{"compound": "Pd2Bi", "space_group": "I4/mmm", "experiment": "Pd2Bi (B8_1, P63/mmc): band gap = 0 eV (a metal, no gap)", "method": "DFT-PBE", "calculated band gap [eV]": 0.00}
{"compound": "KAsH2", "space_group": "Cm", "method": "DD-r2SCANH with spin-orbit coupling", "calculated band gap [eV]": 3.99}